Computed values

* trigonal cesium palladium carbide (Cs₂PdC₂) in P3̄m1, #164: r²SCAN bulk modulus 32 GPa
* Ag3SbSe4 in Pmn21: HSE06 calculated band gap 0.7 eV
* hexagonal CaZnSn intermetallic in P6₃mc, #186: r²SCAN formation energy -0.6 eV/atom
* Ti3Ni4Ga2 in P-3m1, (0001) surface, no spin: r²SCAN surface energy 2.0 J/m2
* cubic PrAu₂In intermetallic in Fm3̄m, #225: PBEsol (remark: 4f moments left out) magnetic moment 0.0 μB/atom
* rhombohedral praseodymium titanium nitride (PrTiN₂) in R3̄m, #166: r²SCAN volume 13 Å³/atom
* TlCrTe2 in P-3m1, (0001) surface: r²SCAN work function 3.3 eV
* tetragonal platinum antimonide (Pt₈Sb) in I4/mmm, #139: r²SCAN magnetic moment 0.0 μB/atom
* hexagonal titanium manganese silicide (Ti₂Mn₃Si) in P6₃/mmc, #194, (0001)-oriented surface: r²SCAN surface energy 2.6 J/m2
* double perovskite strontium aluminum tantalate: r2SCAN+rVV10 bulk modulus 193 GPa
* Y4HfN4 in I4/m: r²SCAN magnetic moment 0.0 μB/atom
* tetragonal SnZnCuAgTe₄ in I4̄, #82: the study of doping limits (r2SCAN+rVV10, against HSE06's band edges) n-type doping limit below the conduction-band bottom 0.184 eV, p-type doping limit above the valence-band top -0.12 eV
* Y4Zn3In in R-3m, (11-20) surface: r²SCAN (remark: on (11−20), with the saddle 0.13 eV below the gas) barrier to splitting gaseous NH3 in r2SCAN 0.00 eV
* rhombohedral ZnSiBiSb in R3m, #160: r2SCAN+rVV10 formation energy 0.2 eV/atom
* Tb4Ir7Ge6 in Im-3m: r²SCAN bulk modulus 172 GPa
* cubic Cu₂HfSn intermetallic in Fm3̄m, #225: r²SCAN density 10.92 g/cm³, energy above competing phases 145 meV/atom, cohesive energy 4.44 eV/atom, states at Fermi level 0.35 per eV per atom
* tetragonal BaAgInSn₂ intermetallic in I4mm, #107, (110)-oriented surface: r2SCAN+rVV10 surface energy 0.8 J/m2
* orthorhombic nickel indium oxide (NiInO₃) in Pnma, #62: r²SCAN magnetic moment 0.2 μB/atom
* trigonal lithium magnesium aluminum hydride (LiMgAlH₆) in P321, #150: HSE06 magnetic moment 0.0 μB/atom
* tetragonal magnesium hafnium nitride (MgHf₃N₄) in I4/mmm, #139: r²SCAN formation energy -1.8 eV/atom
* TmY3Bi8Ta4O28 in P2/m: r²SCAN density 8.54 g/cm³, energy above competing phases 58 meV/atom
* tetragonal ZrNi₂Al₅ intermetallic in I4/mmm, #139: r²SCAN formation energy -0.6 eV/atom
* tetragonal Ga₄GeSb₂Te in I4̄, #82: r²SCAN density 5.42 g/cm³, energy above competing phases 5 meV/atom, cohesive energy 3.06 eV/atom
* orthorhombic HfTe₅ (hafnium pentatelluride) in Cmcm, #63: r2SCAN+rVV10 density 6.72 g/cm³, energy above competing phases -13 meV/atom, cohesive energy 3.70 eV/atom, states at Fermi level 0.04 per eV per atom [experiment: density 6.858 g/cm³ (X-ray lattice constants)]
* monoclinic Sm₂OSe₂ in P2₁/c, #14: HSE06 (remark: 4f levels left out) calculated least direct gap 2.96 eV, calculated band gap with spin-orbit coupling 2.83 eV
* tetragonal copper zinc aluminum selenide (CuZn₂AlSe₄) in I4̄2m, #121: r2SCAN+rVV10 shear modulus 30 GPa, Young's modulus 80 GPa
* orthorhombic barium tantalum oxide (Ba₂Ta₂O₇) in Cmcm, #63: r²SCAN formation energy -3.3 eV/atom
* monoclinic TiTa₈W₂ intermetallic in C2/m, #12: PBEsol shear modulus 74 GPa, Young's modulus 199 GPa
* cubic tantalum cobalt aluminum carbide (Ta₃CoAl₂C) in Fd3̄m, #227: r²SCAN density 11.56 g/cm³, energy above competing phases -44 meV/atom, cohesive energy 6.81 eV/atom, states at Fermi level 0.38 per eV per atom
* triclinic Cs₃BaCu₄S₈O₃₂ in P1, #1: r2SCAN+U (remark: the magnetic order is undecided) largest atomic moment 1.03 μB, magnetisation 0.05 T, lead of parallel spins over the best other order -6 meV per magnetic atom
* hexagonal NaAu₂Zn₃ intermetallic in P6/mmm, #191, (101̄0)-oriented surface: r²SCAN (remark: on the NaZn side of (10−10), C next to Na and Zn, H to Zn) barrier to splitting gaseous CH4 in r2SCAN 1.861 eV, barrier to splitting adsorbed CH4 in r2SCAN 1.95 eV, transition-state energy for splitting CH4 in r2SCAN 1.86 eV
* orthorhombic yttrium gallium arsenide (Y₂GaAs) in Cmcm, #63: r2SCAN+rVV10 magnetic moment 0.0 μB/atom